aluminum oxychloride/palladium disulfide bilayer was studied in r²SCAN+rVV10, where its binding energy per unit area equals 11.4 meV Å⁻², its vdW gap width equals 3.27 Å and its interface dipole potential step equals -0.0951 eV.